Calculated properties

According to DD-RSH-CAM, Ag3SiF7 (space group Cm) (remark: doubtful) has a calculated max. energy gap near E_F of 5.621 eV.